quartz (silicon(IV) oxide) (space group P3<sub>2</sub>21), Au<sub>i</sub>, charge 0, spin 1/2, about C1 symmetry, nucleus: O with 2 Si at 1.62 to 1.63 Å, 2.65 Å from the atom with the most spin by HSE06 hybrid DFT (remark: this charge is never the stable one) => smallest-magnitude principal value of the ¹⁷O hyperfine tensor -15.2 MHz, intermediate-magnitude principal value of the ¹⁷O hyperfine tensor -15.3 MHz, largest-magnitude principal value of the ¹⁷O hyperfine tensor -21.9 MHz, core spin-polarisation contribution to A<sub>iso</sub>(¹⁷O) 1.39 MHz
m-hafnium(IV) oxide, Co<sub>Hf</sub>, charge 0, spin 5/2, about C1 symmetry, nucleus: O with 1 Co at 2.06 Å and 3 Hf at 2.12 to 2.22 Å, 2.06 Å from the atom with the most spin by HSE06 hybrid DFT (remark: a lower, rearranged state exists) => smallest-magnitude principal value of the ¹⁷O hyperfine tensor -7.18 MHz, intermediate-magnitude principal value of the ¹⁷O hyperfine tensor -8.39 MHz, largest-magnitude principal value of the ¹⁷O hyperfine tensor -16.7 MHz, core spin-polarisation contribution to A<sub>iso</sub>(¹⁷O) 2.30 MHz